Relaxed structures from a DFT study of a Ga vacancy near the interface of pseudomorphic Al0.5Ga0.5N on GaN(0001)

They can include metastable forms and reference structures, such as a clean host or a free molecule. Learned potentials proposed many of the starting structures, and made any amorphous part.

A periodic cell (Al40Ga119N160, charge +1), relaxed in r2SCAN:
319
Lattice="12.7344 0 0 0 11.0283 0 0 0 25.6158" pbc="T T T"
N 3.178 1.838 0.682
N 6.365 1.841 0.729
N 9.545 1.837 0.683
N 12.732 1.838 0.729
N 1.586 4.595 0.681
N 4.773 4.597 0.725
N 7.952 4.595 0.682
N 11.139 4.596 0.727
N 3.183 7.356 0.729
N 6.363 7.353 0.681
N 9.548 7.356 0.728
N 12.729 7.353 0.683
N 1.59 10.113 0.728
N 4.772 10.111 0.683
N 7.958 10.111 0.73
N 11.137 10.109 0.683
Ga 1.594 0.923 1.348
Ga 4.766 0.919 1.335
Ga 7.96 0.923 1.347
Ga 11.133 0.916 1.335
Ga 0 3.679 1.342
Ga 3.175 3.674 1.33
Ga 6.367 3.681 1.346
Ga 9.539 3.672 1.332
Ga 1.583 6.432 1.331
Ga 4.779 6.436 1.342
Ga 7.949 6.431 1.332
Ga 11.143 6.437 1.342
Ga 3.186 9.198 1.343
Ga 6.358 9.188 1.334
Ga 9.553 9.195 1.348
Ga 12.726 9.19 1.333
N 1.589 0.92 3.307
N 4.766 0.921 3.297
N 7.953 0.919 3.303
N 11.133 0.915 3.297
N 3.175 3.675 3.29
N 6.358 3.678 3.302
N 9.536 3.671 3.292
N 12.726 3.675 3.296
N 1.585 6.434 3.293
N 4.776 6.432 3.297
N 7.95 6.432 3.293
N 11.135 6.433 3.298
N 3.18 9.2 3.299
N 6.359 9.19 3.296
N 9.548 9.193 3.306
N 12.727 9.192 3.295
Ga 3.178 1.843 3.933
Ga 6.359 1.839 3.925
Ga 9.543 1.835 3.929
Ga 12.725 1.836 3.923
Ga 1.584 4.592 3.916
Ga 4.763 4.594 3.927
Ga 7.948 4.596 3.927
Ga 11.129 4.591 3.914
Ga 3.185 7.359 3.908
Ga 6.363 7.353 3.929
Ga 9.54 7.352 3.922
Ga 12.725 7.355 3.917
Ga 1.584 10.109 3.93
Ga 4.772 10.114 3.93
Ga 7.952 10.108 3.928
Ga 11.139 10.108 3.936
N 3.173 1.846 5.897
N 6.36 1.839 5.883
N 9.542 1.829 5.888
N 12.724 1.833 5.883
N 1.576 4.591 5.873
N 4.755 4.594 5.891
N 7.941 4.594 5.886
N 11.119 4.585 5.87
N 12.72 7.349 5.875
N 3.195 7.367 5.86
N 6.363 7.353 5.889
N 9.538 7.351 5.882
N 1.582 10.105 5.898
N 4.773 10.116 5.889
N 7.954 10.106 5.889
N 11.142 10.103 5.903
Ga 1.604 6.444 6.448
Ga 1.582 0.922 6.517
Ga 4.769 0.927 6.519
Ga 7.946 0.915 6.519
Ga 11.135 0.917 6.52
Ga 3.161 3.684 6.529
Ga 6.348 3.674 6.517
Ga 9.528 3.667 6.509
Ga 12.711 3.674 6.497
Ga 4.771 6.434 6.512
Ga 7.951 6.43 6.519
Ga 11.124 6.419 6.492
Ga 3.185 9.196 6.516
Ga 6.361 9.191 6.52
Ga 9.543 9.185 6.518
Ga 12.731 9.176 6.525
N 11.122 6.403 8.447
N 1.637 6.465 8.375
N 1.576 0.919 8.477
N 4.767 0.934 8.47
N 7.944 0.908 8.479
N 11.14 0.909 8.486
N 3.127 3.705 8.513
N 6.336 3.673 8.473
N 9.509 3.655 8.463
N 12.699 3.678 8.454
N 4.776 6.44 8.47
N 7.956 6.427 8.481
N 0.002 9.145 8.52
N 3.189 9.207 8.483
N 6.363 9.191 8.479
N 9.551 9.182 8.484
Ga 1.528 4.668 9.044
Ga 0.021 7.266 9.022
Ga 6.356 1.84 9.116
Ga 9.533 1.823 9.103
Ga 12.728 1.85 9.1
Ga 3.173 1.858 9.13
Ga 4.742 4.598 9.135
Ga 7.926 4.586 9.111
Ga 11.089 4.567 9.103
Ga 9.553 7.34 9.1
Ga 3.196 7.366 9.088
Ga 6.368 7.352 9.11
Ga 1.594 10.111 9.103
Ga 4.782 10.131 9.113
Ga 7.955 10.102 9.113
Ga 11.145 10.096 9.095
N 0.963 5.165 10.882
N 0.139 6.62 10.892
N 3.204 1.708 11.016
N 4.89 4.687 11.027
N 6.377 1.835 11.076
N 9.53 1.799 11.061
N 0.008 1.889 11.072
N 10.984 4.504 11.06
N 7.927 4.589 11.067
N 9.598 7.341 11.067
N 3.262 7.406 11.062
N 6.413 7.373 11.067
N 1.609 10.114 11.074
N 4.815 10.125 11.07
N 7.979 10.091 11.075
N 11.16 10.105 11.067
Ga 7.947 0.897 11.711
Ga 1.621 1.011 11.72
Ga 4.78 0.952 11.726
Ga 11.132 0.964 11.715
Ga 9.456 3.618 11.73
Ga 6.321 3.667 11.718
Ga 12.625 3.729 11.705
Ga 11.107 6.307 11.699
Ga 4.83 6.443 11.72
Ga 7.976 6.421 11.711
Ga 3.236 9.237 11.716
Ga 6.387 9.196 11.725
Ga 9.56 9.173 11.715
Ga 0.025 9.471 11.821
Ga 1.833 6.507 11.876
N 0.032 3.714 13.642
N 11.191 6.447 13.64
N 1.624 0.941 13.663
N 4.756 0.904 13.688
N 7.995 0.934 13.662
N 11.12 0.905 13.676
N 9.51 3.648 13.693
N 6.402 3.696 13.665
N 1.604 6.443 13.747
N 7.946 6.416 13.677
N 4.827 6.469 13.668
N 3.233 9.22 13.666
N 6.351 9.176 13.688
N 9.595 9.208 13.66
N 12.715 9.175 13.687
N 3.154 3.672 13.869
Ga 6.372 1.845 14.287
Al 9.548 1.835 14.277
Ga 0.011 1.855 14.281
Al 3.199 1.855 14.258
Al 1.601 4.592 14.282
Ga 4.769 4.595 14.264
Al 7.956 4.595 14.274
Ga 11.135 4.59 14.288
Al 0.004 7.344 14.274
Ga 3.241 7.38 14.336
Al 6.39 7.357 14.275
Ga 9.564 7.35 14.28
Ga 1.635 10.13 14.309
Al 4.798 10.123 14.277
Ga 7.967 10.112 14.289
Al 11.128 10.122 14.287
N 3.157 1.808 16.172
N 9.524 1.818 16.166
N 0.033 1.863 16.234
N 6.405 1.858 16.242
N 1.545 4.59 16.182
N 4.821 4.625 16.249
N 7.932 4.581 16.165
N 11.172 4.615 16.236
N 6.348 7.339 16.166
N 12.704 7.341 16.158
N 9.591 7.372 16.233
N 1.628 10.128 16.246
N 4.753 10.093 16.168
N 7.999 10.128 16.241
N 11.118 10.095 16.165
N 3.229 7.382 16.268
Al 1.6 0.93 16.812
Ga 4.776 0.919 16.816
Al 7.968 0.923 16.811
Ga 11.14 0.922 16.818
Al 0.002 3.684 16.816
Ga 3.182 3.676 16.788
Al 6.378 3.683 16.808
Ga 9.542 3.673 16.814
Ga 1.589 6.438 16.821
Al 4.798 6.439 16.82
Ga 7.96 6.431 16.815
Al 11.152 6.438 16.811
Al 3.202 9.205 16.826
Ga 6.369 9.189 16.818
Al 9.561 9.194 16.811
Ga 12.731 9.188 16.821
N 1.627 0.943 18.701
N 7.999 0.942 18.701
N 0.034 3.699 18.703
N 6.407 3.699 18.701
N 4.818 6.459 18.708
N 11.183 6.457 18.698
N 3.223 9.219 18.71
N 9.591 9.213 18.699
N 4.749 0.904 18.772
N 11.115 0.903 18.769
N 3.154 3.662 18.759
N 9.522 3.66 18.769
N 1.564 6.422 18.772
N 7.934 6.419 18.77
N 6.341 9.175 18.772
N 12.706 9.175 18.77
Ga 0.01 1.846 19.346
Al 3.183 1.843 19.336
Ga 6.38 1.846 19.342
Al 9.549 1.838 19.342
Al 1.593 4.595 19.336
Ga 4.784 4.6 19.338
Al 7.958 4.596 19.341
Ga 11.151 4.603 19.345
Ga 3.198 7.361 19.345
Al 6.37 7.354 19.345
Ga 9.563 7.36 19.344
Al 12.733 7.353 19.345
Ga 1.603 10.12 19.348
Al 4.778 10.112 19.346
Ga 7.972 10.117 19.344
Al 11.141 10.11 19.343
N 3.149 1.821 21.227
N 9.517 1.82 21.231
N 1.558 4.578 21.227
N 7.925 4.578 21.23
N 6.335 7.335 21.233
N 12.7 7.335 21.233
N 4.743 10.092 21.234
N 11.109 10.092 21.231
N 0.032 1.859 21.302
N 6.4 1.859 21.3
N 4.808 4.615 21.299
N 11.174 4.617 21.302
N 3.217 7.374 21.302
N 9.585 7.373 21.301
N 1.624 10.131 21.303
N 7.993 10.13 21.301
Al 1.598 0.926 21.87
Ga 4.767 0.918 21.869
Al 7.965 0.924 21.871
Ga 11.134 0.917 21.871
Al 0.006 3.682 21.87
Ga 3.176 3.674 21.867
Al 6.372 3.682 21.869
Ga 9.542 3.673 21.87
Ga 1.585 6.43 21.869
Al 4.782 6.438 21.869
Ga 7.952 6.43 21.87
Al 11.148 6.439 21.872
Al 3.19 9.196 21.872
Ga 6.361 9.188 21.871
Al 9.557 9.196 21.872
Ga 12.727 9.188 21.872
N 1.627 0.943 23.764
N 4.74 0.903 23.827
N 7.994 0.942 23.765
N 11.107 0.901 23.828
N 0.035 3.699 23.764
N 3.148 3.658 23.825
N 6.402 3.699 23.763
N 9.515 3.658 23.827
N 1.557 6.416 23.827
N 7.924 6.416 23.827
N 4.811 6.456 23.763
N 11.177 6.456 23.765
N 3.219 9.214 23.765
N 6.333 9.173 23.828
N 9.586 9.213 23.765
N 12.699 9.173 23.828
Ga 0.004 1.843 24.392
Al 3.179 1.839 24.399
Ga 6.371 1.843 24.392
Al 9.546 1.838 24.4
Al 1.588 4.596 24.398
Ga 4.779 4.6 24.389
Al 7.954 4.595 24.399
Ga 11.146 4.6 24.39
Ga 3.188 7.358 24.391
Al 6.363 7.353 24.399
Ga 9.554 7.358 24.392
Al 12.731 7.353 24.4
Ga 1.596 10.116 24.391
Al 4.772 10.111 24.399
Ga 7.963 10.114 24.393
Al 11.138 10.11 24.401

A periodic cell (Al40Ga119N160, charge +2, net moment 1 μB), relaxed in r2SCAN:
319
Lattice="12.7344 0 0 0 11.0283 0 0 0 25.6158" pbc="T T T"
N 3.179 1.84 0.687
N 6.367 1.842 0.731
N 9.546 1.841 0.685
N 12.732 1.841 0.728
N 1.585 4.599 0.686
N 4.774 4.601 0.732
N 7.953 4.599 0.685
N 11.138 4.601 0.728
N 3.183 7.359 0.729
N 6.362 7.355 0.686
N 9.547 7.356 0.732
N 12.726 7.357 0.683
N 1.59 10.113 0.731
N 4.771 10.111 0.686
N 7.957 10.113 0.732
N 11.137 10.112 0.686
Ga 1.591 0.924 1.339
Ga 4.769 0.918 1.327
Ga 7.963 0.924 1.343
Ga 11.133 0.919 1.33
Ga 3.174 3.678 1.327
Ga 6.37 3.682 1.339
Ga 9.541 3.677 1.329
Ga 12.731 3.681 1.335
Ga 1.582 6.439 1.323
Ga 4.777 6.443 1.34
Ga 7.95 6.434 1.333
Ga 11.143 6.44 1.341
Ga 3.185 9.198 1.344
Ga 6.359 9.19 1.332
Ga 9.553 9.196 1.344
Ga 12.725 9.192 1.331
N 1.587 0.922 3.302
N 4.773 0.919 3.295
N 7.96 0.921 3.305
N 11.137 0.921 3.296
N 3.174 3.681 3.298
N 6.367 3.679 3.302
N 9.541 3.679 3.295
N 12.721 3.678 3.294
N 1.583 6.447 3.288
N 4.773 6.443 3.303
N 7.95 6.436 3.3
N 11.138 6.439 3.302
N 3.181 9.198 3.309
N 6.361 9.192 3.3
N 9.549 9.193 3.305
N 12.728 9.196 3.297
Ga 3.181 1.836 3.902
Ga 6.367 1.839 3.91
Ga 9.55 1.844 3.92
Ga 12.728 1.842 3.913
Ga 1.571 4.609 3.89
Ga 4.776 4.603 3.9
Ga 7.956 4.6 3.921
Ga 11.131 4.6 3.915
Ga 3.177 7.357 3.914
Ga 6.364 7.357 3.926
Ga 9.545 7.355 3.921
Ga 12.726 7.361 3.919
Ga 1.585 10.113 3.919
Ga 4.774 10.112 3.922
Ga 7.957 10.109 3.919
Ga 11.138 10.114 3.923
N 1.554 4.62 5.847
N 3.183 1.836 5.875
N 6.372 1.836 5.883
N 9.553 1.844 5.886
N 12.733 1.842 5.887
N 4.776 4.603 5.875
N 7.951 4.598 5.892
N 11.126 4.601 5.882
N 3.179 7.359 5.891
N 6.36 7.356 5.901
N 9.543 7.352 5.888
N 12.722 7.364 5.885
N 1.587 10.116 5.896
N 4.774 10.114 5.895
N 7.957 10.105 5.887
N 11.138 10.114 5.889
Ga 3.145 3.7 6.394
Ga 1.587 0.926 6.491
Ga 4.783 0.925 6.488
Ga 7.969 0.914 6.497
Ga 11.139 0.921 6.505
Ga 6.367 3.671 6.487
Ga 9.543 3.679 6.511
Ga 12.715 3.685 6.491
Ga 1.576 6.447 6.492
Ga 4.768 6.438 6.495
Ga 7.956 6.436 6.511
Ga 11.134 6.436 6.509
Ga 3.181 9.198 6.507
Ga 6.367 9.197 6.512
Ga 9.55 9.188 6.509
Ga 12.725 9.196 6.509
N 3.105 3.724 8.33
N 1.61 0.944 8.505
N 4.783 0.941 8.482
N 7.984 0.901 8.462
N 11.152 0.919 8.474
N 6.349 3.659 8.482
N 9.53 3.679 8.48
N 12.709 3.681 8.46
N 4.76 6.414 8.512
N 7.947 6.433 8.482
N 11.138 6.434 8.478
N 1.581 6.456 8.46
N 0.003 9.203 8.479
N 3.185 9.2 8.485
N 6.357 9.194 8.486
N 9.556 9.181 8.477
Ga 3.19 1.929 8.933
Ga 4.701 4.549 8.935
Ga 6.417 1.81 9.097
Ga 9.562 1.84 9.095
Ga 12.726 1.854 9.084
Ga 1.561 4.615 9.058
Ga 7.941 4.597 9.1
Ga 11.124 4.598 9.106
Ga 9.547 7.346 9.107
Ga 3.163 7.36 9.088
Ga 6.363 7.352 9.089
Ga 12.724 7.361 9.099
Ga 1.59 10.119 9.084
Ga 4.772 10.127 9.099
Ga 7.971 10.096 9.098
Ga 11.141 10.111 9.102
N 3.967 2.509 10.789
N 4.59 3.583 10.789
N 1.427 4.699 10.985
N 6.53 1.74 11.065
N 9.587 1.844 11.056
N -0.001 1.857 11.056
N 7.902 4.588 11.065
N 11.117 4.587 11.07
N 9.54 7.325 11.071
N 3.161 7.383 11.063
N 6.364 7.359 11.059
N 12.732 7.355 11.062
N 1.587 10.124 11.06
N 7.991 10.071 11.063
N 11.149 10.11 11.068
N 4.765 10.164 11.069
Ga 8.068 0.859 11.726
Ga 11.118 0.912 11.723
Ga 9.538 3.673 11.72
Ga 12.723 3.687 11.732
Ga 1.585 6.441 11.748
Ga 7.955 6.418 11.732
Ga 11.139 6.42 11.706
Ga 6.394 9.236 11.721
Ga 9.569 9.155 11.711
Ga 12.701 9.156 11.726
Ga 3.176 9.255 11.725
Ga 1.307 0.785 11.83
Ga 4.941 0.935 11.77
Ga 6.448 3.529 11.754
Ga 4.757 6.78 11.828
N 1.629 0.934 13.661
N 4.755 0.905 13.68
N 8.011 0.925 13.669
N 11.124 0.904 13.68
N 0.021 3.699 13.662
N 6.396 3.685 13.655
N 9.511 3.657 13.677
N 1.556 6.425 13.687
N 7.927 6.414 13.682
N 4.809 6.457 13.664
N 11.174 6.451 13.653
N 3.22 9.208 13.659
N 6.338 9.172 13.674
N 9.591 9.203 13.657
N 12.71 9.176 13.68
N 3.135 3.663 13.785
Ga 6.391 1.831 14.315
Al 9.559 1.841 14.286
Al 3.194 1.882 14.262
Ga 12.721 1.869 14.318
Al 1.61 4.585 14.264
Ga 4.731 4.557 14.261
Al 7.958 4.597 14.281
Ga 11.137 4.601 14.292
Al 12.727 7.349 14.282
Ga 3.156 7.352 14.32
Al 6.391 7.356 14.297
Ga 9.559 7.35 14.293
Ga 1.599 10.088 14.319
Al 4.78 10.108 14.286
Ga 7.976 10.102 14.301
Al 11.145 10.11 14.281
N 3.151 1.802 16.16
N 9.522 1.82 16.167
N 0.033 1.857 16.246
N 6.401 1.854 16.245
N 1.54 4.589 16.171
N 4.815 4.621 16.227
N 7.924 4.575 16.162
N 11.166 4.614 16.238
N 6.335 7.336 16.168
N 12.697 7.338 16.165
N 3.213 7.372 16.247
N 9.579 7.369 16.238
N 1.622 10.125 16.246
N 4.745 10.089 16.163
N 7.99 10.124 16.242
N 11.11 10.092 16.164
Al 1.602 0.924 16.823
Ga 4.763 0.915 16.826
Al 7.969 0.921 16.821
Ga 11.134 0.913 16.829
Al 0.002 3.689 16.821
Ga 3.17 3.675 16.788
Al 6.368 3.685 16.815
Ga 9.54 3.673 16.825
Ga 1.574 6.426 16.828
Al 4.782 6.431 16.818
Ga 7.953 6.426 16.825
Al 11.145 6.436 16.817
Al 3.193 9.195 16.826
Ga 6.361 9.188 16.829
Al 9.557 9.191 16.819
Ga 12.72 9.184 16.829
N 1.625 0.94 18.704
N 7.994 0.94 18.703
N 0.03 3.697 18.705
N 6.401 3.697 18.7
N 4.809 6.456 18.701
N 11.176 6.455 18.702
N 3.219 9.213 18.706
N 9.586 9.211 18.702
N 4.744 0.902 18.772
N 11.11 0.902 18.774
N 3.15 3.659 18.755
N 9.516 3.659 18.772
N 1.558 6.419 18.775
N 7.925 6.416 18.771
N 6.334 9.173 18.774
N 12.701 9.174 18.774
Al 3.179 1.841 19.343
Ga 6.375 1.845 19.349
Al 9.545 1.838 19.349
Al 1.588 4.592 19.341
Ga 4.777 4.598 19.343
Al 7.951 4.593 19.348
Al 6.36 7.35 19.349
Ga 0.007 1.845 19.352
Ga 11.148 4.602 19.351
Ga 3.191 7.358 19.352
Ga 9.557 7.358 19.351
Al 12.727 7.351 19.35
Ga 1.599 10.116 19.353
Al 4.771 10.109 19.352
Ga 7.967 10.115 19.352
Al 11.136 10.108 19.351
N 3.147 1.821 21.231
N 9.513 1.82 21.235
N 1.555 4.576 21.23
N 7.921 4.577 21.234
N 6.33 7.334 21.234
N 12.696 7.334 21.235
N 4.739 10.091 21.236
N 11.105 10.091 21.235
N 0.029 1.858 21.305
N 6.397 1.859 21.303
N 4.804 4.615 21.3
N 11.171 4.616 21.305
N 3.213 7.373 21.305
N 9.579 7.373 21.304
N 1.621 10.13 21.305
N 7.988 10.129 21.305
Al 1.596 0.925 21.874
Ga 4.764 0.917 21.874
Al 7.962 0.924 21.876
Ga 11.131 0.916 21.875
Al 0.003 3.682 21.873
Ga 3.172 3.674 21.873
Al 6.368 3.682 21.874
Ga 9.539 3.673 21.874
Ga 1.581 6.429 21.873
Al 4.778 6.437 21.874
Ga 7.947 6.43 21.875
Al 11.144 6.439 21.875
Al 3.187 9.195 21.876
Ga 6.356 9.187 21.876
Al 9.553 9.195 21.877
Ga 12.723 9.188 21.875
N 1.626 0.943 23.767
N 4.739 0.902 23.831
N 7.992 0.942 23.768
N 11.105 0.902 23.83
N 0.033 3.7 23.767
N 3.146 3.66 23.83
N 6.4 3.7 23.767
N 9.513 3.659 23.83
N 1.555 6.417 23.83
N 7.922 6.417 23.83
N 4.809 6.457 23.767
N 11.175 6.458 23.767
N 3.217 9.214 23.768
N 6.33 9.173 23.831
N 9.584 9.214 23.769
N 12.697 9.174 23.831
Ga 0.002 1.844 24.39
Al 3.178 1.84 24.401
Ga 6.37 1.844 24.392
Al 9.545 1.84 24.401
Al 1.586 4.597 24.4
Ga 4.777 4.601 24.392
Al 7.953 4.597 24.4
Ga 11.143 4.602 24.39
Ga 3.186 7.359 24.391
Al 6.362 7.354 24.401
Ga 9.552 7.358 24.393
Al 12.728 7.354 24.399
Ga 1.594 10.115 24.392
Al 4.77 10.11 24.401
Ga 7.961 10.115 24.394
Al 11.137 10.111 24.402

A periodic cell (Al40Ga119N160, charge +2, net moment 1 μB), relaxed in r2SCAN:
319
Lattice="12.7344 0 0 0 11.0283 0 0 0 25.6158" pbc="T T T"
N 3.175 1.841 0.692
N 6.359 1.843 0.738
N 9.54 1.84 0.689
N 12.73 1.843 0.734
N 1.582 4.598 0.691
N 4.768 4.6 0.738
N 7.946 4.597 0.69
N 11.135 4.599 0.734
N 3.178 7.358 0.737
N 6.355 7.354 0.691
N 9.543 7.356 0.734
N 12.725 7.356 0.688
N 1.587 10.115 0.736
N 4.765 10.112 0.693
N 7.95 10.114 0.736
N 11.134 10.112 0.688
Ga 4.761 0.92 1.345
Ga 11.13 0.921 1.339
Ga 3.169 3.677 1.342
Ga 9.535 3.677 1.339
Ga 1.578 6.436 1.34
Ga 7.943 6.433 1.341
Ga 11.138 6.441 1.35
Ga 6.352 9.19 1.343
Ga 9.547 9.198 1.349
Ga 12.722 9.193 1.339
Ga 1.589 0.927 1.355
Ga 7.954 0.926 1.354
Ga 6.362 3.682 1.356
Ga 12.729 3.683 1.351
Ga 4.771 6.439 1.356
Ga 3.18 9.198 1.358
N 1.581 0.93 3.32
N 4.756 0.927 3.317
N 7.942 0.927 3.318
N 11.128 0.928 3.307
N 3.163 3.683 3.313
N 6.347 3.683 3.322
N 9.528 3.683 3.307
N 12.717 3.684 3.314
N 1.574 6.443 3.308
N 4.758 6.438 3.322
N 7.936 6.438 3.309
N 11.128 6.443 3.311
N 3.171 9.198 3.324
N 6.346 9.194 3.313
N 9.536 9.2 3.31
N 12.72 9.201 3.307
Ga 3.169 1.849 3.944
Ga 6.349 1.845 3.942
Ga 9.535 1.846 3.933
Ga 12.72 1.846 3.936
Ga 1.571 4.606 3.929
Ga 4.754 4.6 3.94
Ga 7.938 4.602 3.939
Ga 11.121 4.603 3.927
Ga 3.167 7.358 3.94
Ga 6.347 7.358 3.943
Ga 9.53 7.36 3.927
Ga 12.717 7.364 3.933
Ga 1.576 10.12 3.938
Ga 4.761 10.119 3.946
Ga 7.941 10.114 3.932
Ga 11.127 10.118 3.932
N 6.342 1.848 5.921
N 9.53 1.847 5.899
N 3.165 1.863 5.924
N 12.722 1.851 5.912
N 1.558 4.613 5.899
N 4.738 4.598 5.922
N 7.921 4.601 5.911
N 11.111 4.607 5.897
N 3.162 7.358 5.918
N 6.332 7.356 5.916
N 9.52 7.362 5.894
N 12.71 7.371 5.9
N 1.576 10.131 5.912
N 4.754 10.127 5.92
N 7.934 10.114 5.9
N 11.122 10.122 5.897
Ga 1.58 0.939 6.538
Ga 4.75 0.935 6.542
Ga 7.941 0.922 6.521
Ga 11.123 0.931 6.518
Ga 3.132 3.702 6.525
Ga 6.332 3.684 6.539
Ga 9.52 3.684 6.517
Ga 12.702 3.695 6.515
Ga 1.558 6.447 6.519
Ga 4.747 6.431 6.541
Ga 7.933 6.443 6.524
Ga 11.113 6.449 6.511
Ga 3.162 9.2 6.528
Ga 6.345 9.196 6.53
Ga 9.53 9.2 6.518
Ga 12.714 9.211 6.52
N 7.941 0.918 8.489
N 11.132 0.939 8.483
N 1.605 0.962 8.539
N 4.734 0.951 8.538
N 3.079 3.729 8.535
N 6.301 3.682 8.536
N 9.503 3.685 8.482
N 12.686 3.702 8.491
N 4.733 6.398 8.543
N 7.923 6.44 8.49
N 1.545 6.457 8.494
N 11.107 6.457 8.475
N 3.162 9.195 8.5
N 6.335 9.187 8.5
N 9.533 9.204 8.484
N 12.723 9.229 8.485
Ga 6.364 1.831 9.122
Ga 9.535 1.847 9.104
Ga 3.175 1.923 9.13
Ga 12.713 1.862 9.104
Ga 4.688 4.555 9.131
Ga 7.92 4.606 9.111
Ga 11.083 4.622 9.096
Ga 6.332 7.343 9.121
Ga 3.145 7.357 9.111
Ga 9.515 7.367 9.107
Ga 12.687 7.393 9.095
Ga 1.581 10.136 9.119
Ga 4.75 10.116 9.115
Ga 7.938 10.104 9.112
Ga 11.123 10.131 9.108
Ga 1.487 4.652 9.174
N 6.402 1.801 11.082
N 9.561 1.843 11.063
N 0.035 1.918 11.063
N 7.914 4.59 11.072
N 11.102 4.626 11.054
N 3.119 7.301 11.072
N 6.287 7.279 11.084
N 9.506 7.359 11.068
N 12.701 7.397 11.051
N 4.749 10.111 11.076
N 7.936 10.077 11.075
N 11.146 10.142 11.067
N 1.618 10.193 11.084
N 3.323 2.162 11.265
N 4.543 4.308 11.275
Ga 0.035 3.795 11.615
Ga 1.499 6.358 11.631
Ga 8.001 0.882 11.709
Ga 1.585 1.008 11.742
Ga 11.16 0.952 11.708
Ga 6.417 3.594 11.746
Ga 9.542 3.675 11.71
Ga 4.68 6.396 11.749
Ga 7.93 6.426 11.722
Ga 11.108 6.464 11.686
Ga 0.003 9.231 11.708
Ga 3.159 9.18 11.71
Ga 6.347 9.152 11.716
Ga 9.554 9.195 11.701
Ga 4.866 0.885 11.757
N 3.547 3.453 11.865
N 3.306 3.567 13.324
N 0.068 3.695 13.575
N 1.571 6.39 13.607
N 11.181 6.45 13.632
N 3.225 9.188 13.649
N 9.6 9.202 13.648
N 1.645 0.932 13.654
N 4.798 0.857 13.685
N 8.022 0.917 13.653
N 11.14 0.903 13.665
N 9.546 3.649 13.668
N 6.451 3.659 13.666
N 4.811 6.429 13.661
N 7.938 6.401 13.678
N 6.35 9.146 13.672
N 12.721 9.17 13.664
Al 3.233 1.759 14.217
Al 1.594 4.597 14.156
Ga 4.864 4.588 14.247
Ga 11.167 4.599 14.249
Al 0.005 7.345 14.235
Ga 0.015 1.845 14.259
Ga 6.418 1.804 14.306
Al 9.577 1.829 14.265
Al 8.004 4.589 14.275
Ga 3.18 7.337 14.268
Al 6.388 7.338 14.27
Ga 9.564 7.35 14.275
Ga 1.603 10.091 14.277
Al 4.797 10.065 14.274
Ga 7.98 10.089 14.281
Al 11.158 10.106 14.258
N 1.615 4.544 16.049
N 3.178 1.825 16.094
N 12.726 7.318 16.125
N 11.128 10.082 16.146
N 6.42 1.839 16.237
N 9.539 1.809 16.151
N 0.051 1.853 16.202
N 4.818 4.588 16.182
N 7.95 4.565 16.156
N 11.205 4.603 16.199
N 6.347 7.318 16.152
N 3.223 7.355 16.209
N 9.598 7.359 16.223
N 1.64 10.121 16.219
N 4.756 10.074 16.154
N 8.003 10.112 16.229
Al 1.616 0.919 16.779
Ga 4.787 0.901 16.803
Al 7.99 0.906 16.811
Ga 11.156 0.906 16.803
Al 0.037 3.671 16.768
Ga 3.2 3.656 16.795
Al 6.398 3.664 16.799
Ga 9.572 3.661 16.805
Ga 1.602 6.406 16.779
Al 4.792 6.424 16.789
Ga 7.97 6.42 16.812
Al 11.168 6.427 16.788
Ga 0.008 9.174 16.8
Al 3.2 9.181 16.801
Ga 6.376 9.172 16.815
Al 9.574 9.183 16.802
N 1.646 0.936 18.667
N 4.752 0.894 18.749
N 8.009 0.931 18.694
N 3.165 3.649 18.738
N 0.06 3.695 18.658
N 6.413 3.691 18.683
N 1.572 6.397 18.732
N 4.82 6.439 18.674
N 11.192 6.446 18.676
N 3.229 9.198 18.684
N 9.6 9.204 18.688
N 12.717 9.162 18.75
N 11.13 0.896 18.753
N 9.538 3.652 18.754
N 7.94 6.408 18.759
N 6.346 9.163 18.761
Ga 0.026 1.841 19.326
Al 3.191 1.828 19.333
Ga 6.387 1.835 19.337
Al 9.563 1.829 19.337
Al 1.601 4.584 19.331
Ga 4.796 4.592 19.338
Al 7.969 4.586 19.334
Ga 11.171 4.594 19.329
Al 0.009 7.339 19.326
Ga 3.201 7.344 19.331
Al 6.372 7.34 19.335
Ga 9.573 7.35 19.337
Ga 1.611 10.109 19.331
Al 4.78 10.098 19.335
Ga 7.98 10.105 19.343
Al 11.152 10.1 19.334
N 3.155 1.815 21.219
N 9.523 1.814 21.224
N 1.565 4.57 21.217
N 7.93 4.569 21.222
N 6.335 7.326 21.223
N 12.708 7.326 21.216
N 4.745 10.086 21.222
N 11.115 10.085 21.222
N 0.041 1.855 21.284
N 6.403 1.852 21.292
N 4.811 4.608 21.291
N 11.184 4.609 21.286
N 3.219 7.365 21.287
N 9.589 7.366 21.293
N 1.629 10.126 21.287
N 7.996 10.123 21.297
Al 1.602 0.919 21.867
Ga 4.771 0.91 21.87
Al 7.97 0.918 21.87
Ga 11.142 0.911 21.866
Al 0.012 3.676 21.868
Ga 3.18 3.667 21.871
Al 6.377 3.675 21.87
Ga 9.55 3.668 21.867
Ga 1.588 6.424 21.868
Al 4.784 6.432 21.87
Ga 7.955 6.424 21.868
Al 11.155 6.432 21.866
Al 3.192 9.19 21.866
Ga 6.362 9.18 21.87
Al 9.562 9.189 21.87
Ga 12.732 9.181 21.866
N 1.628 0.94 23.762
N 4.739 0.899 23.828
N 7.993 0.94 23.765
N 11.109 0.9 23.825
N 0.036 3.697 23.762
N 3.148 3.656 23.828
N 6.401 3.696 23.764
N 9.516 3.657 23.826
N 1.557 6.413 23.826
N 7.923 6.413 23.826
N 4.809 6.453 23.764
N 11.179 6.454 23.761
N 3.218 9.21 23.762
N 6.331 9.17 23.828
N 9.586 9.211 23.764
N 12.701 9.17 23.824
Ga 0.005 1.841 24.395
Al 3.179 1.836 24.405
Ga 6.37 1.841 24.397
Al 9.546 1.837 24.402
Al 1.587 4.594 24.404
Ga 4.779 4.598 24.397
Al 7.954 4.594 24.403
Ga 11.146 4.598 24.394
Ga 3.187 7.356 24.397
Al 6.362 7.351 24.404
Ga 9.554 7.355 24.393
Al 12.73 7.351 24.402
Ga 1.596 10.112 24.395
Al 4.77 10.108 24.405
Ga 7.962 10.112 24.395
Al 11.139 10.108 24.401
